LDA run on 1L-NbOI2 (NbOI2-type), at +2% strain along the metal-oxygen chain axis with the other axis held, relaxed from a polar start (remark: not checked against measurements) finished: 2D stress along the metal-oxygen chain axis (positive if tensile) = 2.61 N/m, 2D stress along the halogen-bridged axis (positive if tensile) = 0.11 N/m